DFT results

F-modified H-Si(110) (originally one H on each top Si, 2.4 F/nm² in place of H), recoil ejection of F from the surface, outermost F atom with 1 F-Si bond to the surface, recoil along the outward surface normal, 1.25 nm² cell, 0 K | r2SCAN molecular dynamics (remark: not checked against measurements) | outward kinetic energy of escaped fluorine (estimated, 7.028 eV recoil) 0.14 eV | outward kinetic energy of escaped fluorine (estimated, 8.417 eV recoil) 1.88 eV
initially bare monoclinic HfO2(-111), then modified (O replaced by 2 F: 0.8 per nm²), recoil ejection of F from the surface, kick along the outward normal to the F atom, which has 3 F-Hf bonds to the surface and is outermost, 1.31 nm² cell at 0 K | r2SCAN molecular dynamics (remark: not checked against measurements; it probably comes clear as an ion, and the cost of making it neutral is counted) | outward kinetic energy of escaped fluorine (estimated, 7.889 eV recoil) 0.12 eV